DFT results

At the r²SCAN+rVV10 level, aluminum silicon hafnium oxynitride glass (Al0.82Si0.12Hf0.06O0.636N0.636) (remark: a learned potential made the glass) shows a volumetric mass density of 3.63 g/cm^3.
According to r²SCAN+rVV10, Hf0.58Si0.27Al0.15O1.93 glass (remark: a learned potential made the glass) has a harmonic phonon specific heat at 500 K of 0.427 J/g·K and a harmonic phonon specific heat at 600 K of 0.446 J/g·K.
At the r²SCAN+rVV10 level, Te-Si glass (40 at.% Si, balance Te) (remark: a learned potential made the glass; this method failed its lab check; its conductivities tend to be low) shows a thermal conductivity (Allen-Feldman, 600 K) of 0.131 W/m-K.
According to r²SCAN+rVV10, Zr0.56Hf0.23La0.13Si0.08O1.93 glass (remark: a learned potential made the glass; this method failed its lab check; its conductivities tend to be low) has a thermal conductivity (Allen-Feldman, 100 K) of 0.420 W/m-K, a thermal conductivity (Allen-Feldman, 150 K) of 0.588 W/m-K, a thermal conductivity (Allen-Feldman, 200 K) of 0.709 W/m-K, a thermal conductivity (Allen-Feldman, 250 K) of 0.794 W/m-K, a thermal conductivity (Allen-Feldman, 400 K) of 0.926 W/m-K and a thermal conductivity (Allen-Feldman, 500 K) of 0.966 W/m-K.
At the r²SCAN+rVV10 level, amorphous Hf85Si10Ta5 oxide (remark: a learned potential made the glass; this method failed its lab check; its conductivities tend to be low) shows a thermal conductivity (Allen-Feldman, 100 K) of 0.395 W/m-K, a thermal conductivity (Allen-Feldman, 150 K) of 0.545 W/m-K, a thermal conductivity (Allen-Feldman, 200 K) of 0.661 W/m-K, a thermal conductivity (Allen-Feldman, 250 K) of 0.747 W/m-K, a thermal conductivity (Allen-Feldman, 400 K) of 0.889 W/m-K and a thermal conductivity (Allen-Feldman, 500 K) of 0.934 W/m-K.
At the r²SCAN+rVV10 level, amorphous In87Zn7Sn6 oxide (remark: a learned potential made the glass) shows a mass per unit volume of 6.716 g/cm^3, a modulus of elasticity in tension of 105.844 GPa, a mean cation coordination number of 5.599, a mean bond length ⟨d⟩ of 2.145 Å and an energy of formation ΔE_f of -1.759 eV/atom.
At the r²SCAN+rVV10 level, amorphous Bi66Nb34 oxide (remark: a learned potential made the glass) shows a volumetric mass density of 7.20 g/cm^3.
According to r²SCAN with HSE06's shift, Si-N glass (43 at.% N, balance Si, ρ = 2.342 g/cm³) (remark: a learned potential made the glass; this method failed a lab check: refractive index) has a refractive index at 633 nm of 2.773.
At the r²SCAN+rVV10 level, Ti0.49Hf0.28Ta0.23O2.12 glass (remark: a learned potential made the glass; this method failed its lab check; its conductivities tend to be low) shows a thermal conductivity (Allen-Feldman, 100 K) of 0.391 W/m-K, a thermal conductivity (Allen-Feldman, 150 K) of 0.560 W/m-K, a thermal conductivity (Allen-Feldman, 200 K) of 0.691 W/m-K, a thermal conductivity (Allen-Feldman, 250 K) of 0.788 W/m-K, a thermal conductivity (Allen-Feldman, 400 K) of 0.952 W/m-K and a thermal conductivity (Allen-Feldman, 500 K) of 1.01 W/m-K.
According to DFT-r2SCAN, W-B-Si glass (40 at.% B and 10 at.% Si, balance W) (remark: a learned potential made the glass; this method failed its lab check) has a κ_tot at 600 K of 8.69 W/m-K.
According to r²SCAN+rVV10, Se0.87As0.13 glass (remark: a learned potential made the glass; this method failed its lab check; its conductivities tend to be low) has a harmonic Allen-Feldman heat conductivity at room temperature of 0.139 W/m-K and a thermal diffusivity at room temperature of 0.107 mm²/s.
At the DFT-r2SCAN level, F_i in O-Te glass (33.3 at.% Te, balance O) (site-averaged) (remark: the same calculation in HSE06 failed its lab check; a learned potential made the glass) shows an acceptor ionization energy (-/0) of 0.37 eV.